With DFT (PBE), we obtain for PtAuIn2Ge2 (R-3m) a DOS within ~0.2 eV of EF of 0.398 states/eV per atom.
With DFT (PBEsol), we obtain for Nb1 Si4 Ti1 (#38) (+3% uniaxial strain along [001], other dimensions held) a DOS within ~0.2 eV of EF of 0.449 states/eV per atom, a strain energy of 7.825 meV per atom and a uniaxial tensile stress (negative in compression) of 5.755 GPa.
With LAK, we obtain for Mo1 Nb3 Ru4 (#47) (at 5 GPa) a DOS within ~0.2 eV of EF of 1.014 states/eV per atom.
With DFT (PBE), we obtain for C1 Ge1 Sn2 (#160) a DOS within ~0.2 eV of EF of 0.190 states/eV per atom and an average vF of 4.487 10⁵ m/s.
Calculations on As2 Ga3 N1 (#156) (-1% uniaxial strain along [0001]) with PBE+D4 yield a DOS within ~0.2 eV of EF of 0.101 states/eV per atom.
Calculations on Hf1 O6 Ta1 Ti1 (#44) with DFT (r2SCAN) yield a DOS within ~0.2 eV of EF of 0.508 states/eV per atom, a spin polarisation near the Fermi level of 99.66 % and a highest spin magnetic moment among all atomic sites of 0.866 μ_B.
Calculations on Br3 K1 Na1 (#167) with DFT (PBE) yield a DOS within ~0.2 eV of EF of 1.257 states/eV per atom.
Calculations on Ge1 Si1 W1 (#107) (+3% biaxial strain in the (001) plane) with SCAN yield a DOS within ~0.2 eV of EF of 0.094 states/eV per atom.